compound	space group	case	method	remark	A_iso(¹⁷⁷Hf) [MHz]	axial part (A∥ − A_iso)/2 of the ¹⁷⁷Hf hyperfine tensor [MHz]
monoclinic HfO2	P21/c	La on Hf's site next to Nb on Hf's site, charge +1, spin 1/2, about C1 symmetry, nucleus: Hf with 7 O at 2.00 to 2.42 Å, 2.2 Å from the atom with the most spin	DD-PBE0 on HSE06 geometries	the isotropic part lacks core polarization	-23.9	-1.00